silanol-terminated SiO₂ (α-cristobalite, (101) face) with 4.9 single ≡Si–OH sites per nm², N atom (in C4H14N3Sn; bonded to 2 H and Sn; accepting an H bond from O) of the adsorbed product of the step O-Sn(NMe2)3* + NH3 → O-Sn(NH2)(NMe2)2* + HNMe2 (earlier: Sn(NMe2)4 binds at O-H and loses NMe2 as HNMe2), adsorbed at a surface density of 0.61 × 10¹⁴ per cm²
functional: r2SCAN+rVV10
remark: the product may have lower forms
shortest N–H bond length: 1.01 Å
maximum N–H bond length: 1.02 Å
r(N-Sn): 2.04 Å
accepted H-bond length (H···acceptor, O donor): 1.72 Å
height above the topmost non-hydrogen atom of the adsorbate-free surface: 1.6 Å

β-Si3N4(0001) with 6.0 NH2 and 6.0 NH per nm², N atom (in C7H13HfN2; bonded to 2 H and Hf; donating an H bond to N) of the adsorbed product of the step N-Hf(C5H5)(NMe2)2* + NH3 → N-Hf(C5H5)(NH2)(NMe2)* + HNMe2 (earlier: HfCp(NMe2)3 binds at N-H and loses NMe2 as HNMe2), coverage 0.67 per nm²
functional: r2SCAN+rVV10
remark: the product may have lower forms
shortest N–H bond length: 1.01 Å
maximum N–H bond length: 1.02 Å
r(N-Hf): 2.02 Å
H···N distance as donor D in D–H···N: 2.08 Å
height above the topmost non-hydrogen atom of the adsorbate-free surface: 2.1 Å

clean (10-10) surface of AlN, N atom (bonded to 3 H, and to Al of the surface; donating an H bond to N) of intact adsorbed NH3, adsorbed at a surface density of 1.08 × 10¹⁴ per cm²
functional: r2SCAN+rVV10
shortest N–H bond length: 1.02 Å
maximum N–H bond length: 1.06 Å
adsorbate–surface N–Al bond length: 1.99 Å
H···N distance as donor D in D–H···N: 1.86 Å
height above the topmost non-hydrogen atom of the adsorbate-free surface: 1.7 Å